DFT results

Ru substituting for Ni at the (101) twin boundary in MnP-type NiSi (0.99 solute atoms per nm²) was studied in PBEsol + Landauer transport (remark: the same calculation in r2SCAN missed its lab check on pure metals' clean boundaries; a lower structure may exist; the solute hardly binds there; the solute's site lies off the boundary plane; may not be converged), where its added area-specific resistance vs. the undoped boundary equals 0.37 fΩ m², its resistance–area product (RA) equals 1.97 fΩ m², its ⟨R⟩, average electron reflection probability equals 55.5 % and its Landauer conductance per unit cross-sectional area equals 0.2814 ×10¹⁵ S/m².
the gas-phase protolysis Rh(EtCp)(chd) + CH3OH → Rh(CH3O)(chd) + EtCpH (EtCpH: 1-ethylcyclopentadiene, chd: 1,3-cyclohexadiene) was studied in PW6B95-D3(BJ)//ωB97X-D3(BJ) (remark: the same calculation in ωB97M-V missed its lab check on activation energies; the saddle lies below the separated products), where its Δ‡H at 298 K (singlet PES, referenced to separated reactants) equals 135.5 kJ mol⁻¹.
Within r2SCAN+rVV10 on r2SCAN geometries, interstitially incorporated K in amorphous HfSiO4 (Fermi level in the centre of the gap) (remark: not checked against measurements; a learned potential made the glass) is found to have a q of the most stable charge state of 1 e.
The Zr-H pair (Zr_Hf–H_i) in ferroelectric orthorhombic HfO2 (charge -1, C1 symmetry, local vibrational mode: the 3rd highest of 3) was studied in DFT-r2SCAN, where its mode frequency (harmonic) equals 1110 cm-1 and its harmonic LVM frequency ω after D-for-H substitution at the defect equals 842 cm-1.
A Ni-for-In substitution in InP (q = -1, 2 unpaired spins) was studied in DFT-r2SCAN, where its smallest eigenvalue of the on-site force-constant matrix of Ni equals 6.5 eV/Å², its middle eigenvalue of the on-site force-constant matrix of Ni equals 6.5 eV/Å² and its on-site spring constant k_max of nickel in the direction of greatest stiffness equals 8.4 eV/Å².
ZrI4* + AlCl2* → AlCl2I* + ZrI3* on the Al-terminated (110) surface of D0₂₃ ZrAl3 was studied in r2SCAN+rVV10//rev-vdW-DF2 (remark: the same calculation in rev-vdW-DF2 missed its lab check), where its activation energy relative to the separately adsorbed reactants equals 0.44 eV.
An ordered monolayer of the carboxylic acid C12H22O2 (R-COOH → RCOO* + ½ H2, R = undec-10-enyl) on adsorbate-free TiN(100) (3.74 molecules/nm², 1 per cell) was studied in rev-vdW-DF2, where its number of gauche defects in the chains equals 0 per cell, its mean molecule–substrate bond count equals 2 per molecule and its average adsorbate–substrate bond length d(O–Ti) equals 2.08 Å.
V_Ga close to the coherent Al0.25Ga0.75N/GaN(0001) heterointerface, Al0.25Ga0.75N strained to GaN (3.5 Å into Al0.25Ga0.75N from interface 2, the N-polarity (000-1) surface of GaN adjoining Al0.25Ga0.75N, 4 N first neighbours) was studied in DFT-HSE06 (remark: one site in one model; this method missed its lab check), where its ε_vert(0→-1) − E_VBM(GaN) equals 1.94 eV, its relaxation energy after the vertical transition from charge 0 to -1 equals 0.59 eV, its ε_vert(-1→0) − E_VBM(GaN) equals 0.81 eV, its relaxation energy after the vertical transition from charge -1 to 0 equals 0.53 eV and its total mass-weighted displacement, 0/-1 equals 2.0 amu^½ Å.